Computed values

Formula	Symmetry	Case	Functional	d_NN(Ga), bulk, q = 0 [Å]	net charge on the gallium atom from Löwdin population analysis, for the bulk defect with total charge 0 [e]	Bulk defect relaxation volume (q = 0) [Å³]
AlSb (aluminum antimonide)	#216	Ga substituting for Al at the Al core of a 90° Shockley partial, Burgers vector 1/6⟨112⟩, line along ⟨110⟩, glide plane (111), core structure: glide set, with the double-period reconstruction, one defect per 17.5 Å of line	r²SCAN	2.67	-0.16	-1.2